Computed values

WSiC2 [Pmn2_1], ε_biax = +1.5% in the (010) plane | DFT-PBEsol | length of lattice vector a 3.130 Å | lattice parameter b 6.547 Å | cell length c 4.557 Å | volumetric mass density 8.393 g/cc | average nearest-neighbor distance ⟨dNN⟩ 1.923 Å | d_min(C–first shell) 1.892 Å
beta-BiI [C2/m], +3.6% biaxial strain in the (100) plane | DFT (LDA) | strain energy 10.48 meV per atom | half-trace of the in-plane stress tensor (compression negative) 1.134 GPa